DFT results

## Fm-3m Au(100) on I4/mmm Ba2PbO4(001)
r²SCAN+rVV10 results
remark: this method failed a lab check: work of separation
work of separation: 0.833 J/m²

## Im-3m Mo(110) on R-3m MgCN2(01-12)
r²SCAN+rVV10 with HSE06 band edges results
remark: this method failed a lab check: a barrier's change between two metals on one substrate
electron barrier: 1.86 eV
hole barrier: 3.17 eV